Simulation summary

Crystal  Symmetry  Method  Calculated VBM–CBM gap [eV]
I3Li6N  I4/m  r2SCAN  3.1
F6KRb2W  Fm-3m  HSE06  2.6